According to r²SCAN, an O vacancy near the SiO2/Si3N4 interface (5.1 Å from interface 1 in a-SiO2, coordinated by 2 Si) (remark: one site in one model; includes a wider rearrangement of the stack; not converged with the cell's size; the same calculation in HSE06 missed its lab check) has an effective correlation energy U for defect charge q = +1 of 0.25 eV.
At the LAK + Boltzmann transport with a constant mean free path level, L12 Pt3Ag (space group Pm-3m) (r2SCAN structure) (remark: the same calculation in r2SCAN missed its lab check) shows an ordinary low-field Hall coefficient R_H at 295 K (negative for electrons) of -0.821 ×10⁻¹⁰ m³/C.
According to r²SCAN+rVV10, the reaction [C2F3O2]* + Ru(tmm)(CO)3 → [C2F3O2]Ru(tmm)(CO)2* + CO (Ru(tmm)(CO)3 = tricarbonyl(trimethylenemethane)ruthenium) at a full inhibitor layer of CF3COOH (bound by CF3COOH → C2O2F3* + ½ H2; 6.3 per nm²), less one molecule per cell, on clean Ru(0001) (1.57 nm² supercell) (remark: not checked against measurements; the separated products may be too high) has an overall reaction energy, separated reactants to separated products of 2.28 eV.
At the GGA-PBEsol level, wurtzite-structure AlN containing 16.7 at.% calcium and 16.7 at.% silicon relative to total cations (zero stress, one Al32Ca8Si8N48 special quasirandom structure (SQS)) (remark: the same calculation in r2SCAN+rVV10 missed its lab check) shows an electronic dielectric constant in the basal plane of 4.90 and an ion-clamped dielectric constant parallel to c of 5.04.
According to PBE0-D3(BJ)//ωB97X-D3(BJ), the gas-phase dissociative ionization e⁻ + AlCl3(py) → AlCl2(py)⁺ + Cl + 2 e⁻ (py: pyridine) (remark: not checked against measurements) has a thermochemical threshold at 0 K of 10.79 eV.
At the ωB97M-V/SMD//B3LYP-D4 with no outer waters level, aqueous [Ga(CHN4)(H2O)5]²⁺ (octahedral, singlet, ligand bound by 1 ring N; ligand, in any protonation state: tetrazolate) shows a Wiberg bond order of the Ga–N(ring) bond of 0.51, a minimum gallium–water Wiberg bond index of 0.38 and a maximum gallium–water bond order (Wiberg) of 0.39.
According to r²SCAN-D4//ωB97X-D3(BJ), the gas-phase dissociation NEtMe2 → (CH3)2NCHCH3 + H (parent molecule: ethyldimethylamine) (remark: not checked against measurements) has a bond dissociation energy at 0 K of 3.64 eV.
At the ωB97M-V/SMD//B3LYP-D4 with no outer waters level, [Fe(OH)3(H2O)]⁻ in aqueous solution (distorted tetrahedral, quintet) shows a smallest Wiberg bond order among the Fe–OH bonds of 0.29, a greatest Wiberg bond index from Fe to a hydroxido ligand of 0.36 and a Wiberg index of the iron–water bond of 0.13.